Simulation summary

r2SCAN run on cobalt substituting for aluminum at the Σ9 (221)[1-10] symmetric tilt grain boundary in CsCl-type RuAl, solute concentration at the boundary of 1 atom/0.80 nm² (remark: not checked against measurements) finished: segregation energy from a substitutional site in bulk RuAl (negative if bound) (most stable site) = -0.19 eV